Simulation summary

1. fluorinated monoclinic HfO₂(001) surface with 7.6 bridging F atoms per nm², surface Hf atom (bonded to 4 O and 2 F, and to O of the adsorbate; 1.0 Å below the adsorbate-free surface's top heavy atom) beside intact adsorbed H2O2, adsorption density 0.95 nm⁻²: r2SCAN ΔSCF on r2SCAN+rVV10 geometries (remark: its lab check passed, but had no case like this; one of several forms of this termination; the surface is metastable, as it has a lower form; its calibration, in a metal, may not carry over; less sure for a transition metal in a compound) core-level Hf 4f7/2 binding energy (from the vacuum level of the adsorbate-free surface, calibrated to one measured line) 22.77 eV
2. bare (0001) face of beta-Si₃N₄, Hf atom (in C11H22HfN3; bonded to 3 N and 5 C, and to N of the surface) of reacted HfCp(NMe2)3 (split into C11H22HfN3 (on N and Si) and H (on N)), adsorption density 0.67 nm⁻²: HSE06 ΔSCF on r2SCAN+rVV10 geometries (remark: its lab check passed, but had no case like this; the surface is metastable, as it has a lower form; its calibration, in a metal, may not carry over; other products may be lower; less sure for a transition metal in a compound) core-level Hf 4f7/2 binding energy (from the vacuum level of the adsorbate-free surface, calibrated to one measured line) 22.09 eV